{"compound": "Sn12Ge11TeO48", "space_group": "P2/m", "method": "B3LYP", "theoretical band gap [eV]": 1.87}
{"compound": "Ta₄AgSe₂", "space_group": "P4̄m2", "method": "r2SCAN+rVV10", "volume [Å³/atom]": 19.4}
{"compound": "NaLi₃Mg₂Ge₂Se₈", "space_group": "P1", "method": "the study of doping limits (r2SCAN, against HSE06's band edges)", "p-type doping limit above the valence-band top [eV]": 1.02, "n-type doping limit below the conduction-band bottom [eV]": 1.08, "lower doping limit [eV]": 1.02}
{"compound": "Cs₄Nb₄Mo₃O₁₄", "space_group": "P6̄", "method": "DFT (r2SCAN)", "net magnetic moment [μB/atom]": 0.00}